Simulation summary

formula	symmetry	case	theory	remark	magnetic moment per atom [Bohr magnetons per atom]
NpH<sub>3</sub>	P-3m1, #164	+3.6% biaxial strain in the (0001) plane	DFT (LDA)	-	0.00
wurtzite MnS	-	-	DFT (r2SCAN)	not the ground state	2.50